| Crystal | Case | Functional | Remark | Result |
|---|---|---|---|---|
| non-crystalline HfO2 with an areal fluorine density of 6.7 atoms nm⁻² | reaction MoO2Cl2 → MoO2Cl* + Cl* at a full inhibitor layer of (dimethylamino)trimethylsilane (bound by SiMe3(NMe2) + F* → C2H6N* + SiC3H9F; 2.5 per nm²), 1.19 nm² supercell, gas pressure 10 Pa | transition-state theory on ωB97M-V//r2SCAN+rVV10 | not checked against measurements; from a constrained structure, not a true saddle; one patch of a glass that a learned potential made; the slab has a lower form; with estimated vibrations | log10 of the rate constant of the reaction from the adsorbed state in s⁻¹ (400 °C) 10.1 |
| clean W(110) surface | reaction Zr(NMe2)4 → C8H23N4Zr* + H* (by C-H scission; Zr(NMe2)4 = tetrakis(dimethylamido)zirconium) at a full inhibitor layer of aniline (bound by aniline → C6H6N* + ½ H2; 2.7 per nm²), less one molecule per cell,, 1.48 nm² supercell, gas pressure 10 Pa | transition-state theory on rev-vdW-DF2//r2SCAN+rVV10 | not checked against measurements; its electronic state is in doubt; with estimated vibrations | Arrhenius activation energy of the reaction from the adsorbed state (250 °C) 0.44 eV; log10 of the rate constant of the reaction from the adsorbed state in s⁻¹ (250 °C) 3.7 |
| bare TiN(100) | MoCl5 adsorbed on a full inhibitor layer of pentanenitrile (bound by BuCN → C5H8N* + ½ H2; 2.8 per nm²), less one molecule per cell,, 1.78 nm² cell | r2SCAN+rVV10 | its electronic state is in doubt | shortest distance from the molecule's Cl to the surface's Ti 2.40 Å; height of the precursor's Mo above the undisturbed layer's top heavy atom -2.7 Å; net Bader charge of the adsorbed molecule -1.43 e |
| (101) face of α-cristobalite (SiO2) bearing 4.9 single silanol groups per square nanometer | MoCl5 adsorbed on a full inhibitor layer of (dimethylamino)trimethylsilane (bound by SiMe3(NMe2) + H* → SiC3H9* + C2H7N; 2.5 per nm²), supercell area of 1.63 nm² | transition-state theory on optB88-vdW//r2SCAN+rVV10 | not checked against measurements; with estimated vibrations | log10 of the rate constant of molecular desorption in s⁻¹ (250 °C) 11.9; log10 of the rate constant of molecular desorption in s⁻¹ (400 °C) 13.0 |